Calculations on Ti₆Sn₄W₃MoO₃₂ (P1) with r2SCAN+rVV10 yield a shear modulus of 77 GPa and a Young's modulus of 197 GPa.

Calculations on CsPt₃Ga₄ (R3̄m) with r2SCAN+rVV10 yield a shear modulus of 24 GPa and a Young's modulus of 63 GPa.

Calculations on K₂SrO₂ (Pbcn) with r2SCAN+rVV10 yield a shear modulus of 15 GPa and a Young's modulus of 39 GPa.

With r2SCAN, we obtain for SrCu3Al2 (Cmmm) a shear modulus of 44 GPa and a Young's modulus of 112 GPa.

With r2SCAN+rVV10, we obtain for Ca₂Y₂Se₅ (P3̄m1) a shear modulus of 20 GPa and a Young's modulus of 52 GPa.

With r2SCAN, we obtain for CsRh₄GeSiAs (P4/nmm) a shear modulus of 33 GPa and a Young's modulus of 86 GPa.

Calculations on Ta₂CCl (R3̄m) with r2SCAN yield a shear modulus of 45 GPa and a Young's modulus of 112 GPa.

With r2SCAN, we obtain for Sr₅BiP₂F (I4/mcm) a shear modulus of 30 GPa and a Young's modulus of 73 GPa.

Calculations on Ti₂MoN₃ (R3̄m) with r2SCAN yield a shear modulus of 155 GPa and a Young's modulus of 399 GPa.

Calculations on GdScTeO₆ (P321) with r2SCAN yield a shear modulus of 51 GPa and a Young's modulus of 137 GPa.

With r2SCAN, we obtain for FeCo₂Pd₆ (P3̄1m) a shear modulus of 64 GPa and a Young's modulus of 172 GPa.

With r2SCAN+rVV10, we obtain for ZnInPS (R3m) a shear modulus of 32 GPa and a Young's modulus of 84 GPa.

With r2SCAN+rVV10, we obtain for Ca2Bi12Se7S14 (R-3) a shear modulus of 15 GPa and a Young's modulus of 40 GPa.

Calculations on Y₂ScNi (Pnma) with r2SCAN yield a shear modulus of 21 GPa and a Young's modulus of 55 GPa.

Calculations on LaRhPdSi₂ (I4̄m2) with r2SCAN yield a shear modulus of 44 GPa and a Young's modulus of 118 GPa.

With r2SCAN, we obtain for Zr₂GeSiSe₂ (P4̄m2) a shear modulus of 74 GPa and a Young's modulus of 181 GPa.

With r2SCAN, we obtain for HfPd₂Pt₆ (P3̄1m) a shear modulus of 75 GPa and a Young's modulus of 204 GPa.

Calculations on ZnGa2SiN4 (Pmn21) with r2SCAN yield a shear modulus of 120 GPa and a Young's modulus of 301 GPa.

With r2SCAN+rVV10, we obtain for YGaF₆ (R3̄) a shear modulus of 26 GPa and a Young's modulus of 57 GPa.

With r2SCAN+rVV10, we obtain for Ba₃Ga₂N₄ (Pnna) a shear modulus of 33 GPa and a Young's modulus of 88 GPa.

Calculations on Li₃Ta₈Ir₈Al₃Sn₅ (R3m) with r2SCAN yield a shear modulus of 92 GPa and a Young's modulus of 239 GPa.

Calculations on Ra2Ga2Se5 (Pbca) with r2SCAN+rVV10 yield a shear modulus of 18 GPa and a Young's modulus of 46 GPa.

Calculations on YbIrGa (Pnma) with r2SCAN yield a shear modulus of 34 GPa and a Young's modulus of 93 GPa.

With r2SCAN+rVV10, we obtain for BaLa₉As₈SeS (Cm) a shear modulus of 42 GPa and a Young's modulus of 105 GPa.

With r2SCAN, we obtain for CoPt₂O (C2/m) a shear modulus of 61 GPa and a Young's modulus of 166 GPa.

With r2SCAN+rVV10, we obtain for RbSn₂As₂ (C2/m) a shear modulus of 24 GPa and a Young's modulus of 59 GPa.

With r2SCAN, we obtain for Sc₂Fe₃Si₅ (P4/mnc) a shear modulus of 113 GPa and a Young's modulus of 275 GPa.

With r2SCAN, we obtain for Sc₅Ni₂Sn (I4/mcm) a shear modulus of 12 GPa and a Young's modulus of 34 GPa.

With r2SCAN, we obtain for Zr₅Pb₂B₈ (P3m1) a shear modulus of 129 GPa and a Young's modulus of 308 GPa.

Calculations on Na₂SrGeSb₂(PO₄)₆ (C2/c) with PBEsol yield a shear modulus of 34 GPa and a Young's modulus of 81 GPa.

Calculations on PbSb₂O₆ (P3̄1m) with r2SCAN yield a shear modulus of 48 GPa and a Young's modulus of 124 GPa.

Calculations on HgZn₂O₃ (Fdd2) with r2SCAN yield a shear modulus of 24 GPa and a Young's modulus of 69 GPa.